{"formula": "monoclinic HfO2", "sg": "P2_1/c", "case": "Nb replacing Hf adjacent to La replacing Hf, charge -1, spin 1/2, about C1 symmetry, nucleus: Hf with 7 O at 2.06 to 2.26 Å, 3.42 Å from the atom with the most spin", "xc": "HSE", "remark": "hardly checked against measurements for such a metal; the isotropic part lacks core polarization", "isotropic hyperfine coupling constant of ¹⁷⁷Hf [MHz]": 6.42, "axial part (A∥ − A_iso)/2 of the ¹⁷⁷Hf hyperfine tensor [MHz]": 0.16}